Calculated properties

Within DFT (r2SCAN), ordered MgSiSb0.5P1.5 (C2, #5) is found to have a theoretical density of 2.90 g/cm3, an energy above the lowest-energy combination of other phases of 66 meV per atom and a cohesive energy of the solid of 3.57 eV per atom.
Ge3TeSe2 (P3m1, #156) was studied in AMSET without the carriers' screening of phonons (r²SCAN's bands fitted to HSE06's, with spin-orbit coupling), where its Seebeck coefficient calculated with AMSET at 600 K and a hole concentration of 10¹⁹ cm⁻³ equals 365 μV K⁻¹, its polar optical phonon scattering rate of holes in the pure crystal at 600 K equals 64.6 per ps and its fraction of hole scattering due to polar phonons in the pure crystal at 600 K equals 66 %.
A (11-22) slab of intermetallic NaHgIn (P-6m2, #187) was studied in DFT (r2SCAN), where its surface energy per unit area equals 0.4 J m-2.
FeCoB3 (Cmcm) was studied in time-dependent r²SCAN, where its energy loss at the strongest EEL peak by time-dependent density functional theory equals 24.7 eV.
Within hybrid DFT (HSE06), InGaN2 (P3m1) is found to have a magnetic moment per atom of 0.0 Bohr magnetons per atom.
sulvanite-type VCu3Te4 (P-43m, #215) (temperature: 600, carriers: electrons, doping: 19) was studied in AMSET, without screening, in r²SCAN with spin-orbit coupling, where its AMSET electron drift mobility at T = 600 K equals 10 cm² V⁻¹ s⁻¹, its thermoelectric power from AMSET for 10¹⁹ electrons/cm³ at 600 K equals -620 μV K⁻¹ and its AMSET power factor at 600 K and optimal electron doping equals 37.5 μW/(cm K²).
MgAg2SiSe3S (Cm, #8) was studied in hybrid DFT (HSE06), where its κ_L along a at 300 K (HSE06, BTE) equals 1.25 W/mK, its κ_ph,b (300 K, HSE06 BTE) equals 1.05 W/mK, its HSE06 κ_ph(300 K) along the crystallographic c axis from the Peierls–Boltzmann equation equals 1.03 W/mK, its phonon mean free path at 50% cumulative lattice thermal conductivity at 300 K (BTE, HSE06) equals 28.6 nm, its isotopically pure mean κ_L at 300 K (HSE06, BTE) equals 1.10 W/mK and its proportion of heat-carrying phonon scattering due to 4-phonon interactions at 300 K (Peierls-Boltzmann equation, HSE06 hybrid functional) equals 24.3 %.
Within DFT (r2SCAN), a (1 0 1) slab of intermetallic Lu2CoGa8 (P4/mmm, #123) (no spin) is found to have a surface energy per unit area of 1.3 J m-2.